We ran r2SCAN on Ru at the B position in cubic BAs [F-43m, #216] (q = +1) and found that its Ru-As bond length (4 nearest As atoms) is 2.29 Å and its k_stretch(Ru–As) for the 4 nearest As atoms is 15.3 eV/Å².
We ran r2SCAN on Ru at the Ga position in zinc-blende GaAs [F-43m, #216] (q = +1) and found that its Ru-As bond length (4 nearest As atoms) is 2.37 Å and its k_stretch(Ru–As) for the 4 nearest As atoms is 9.3 eV/Å².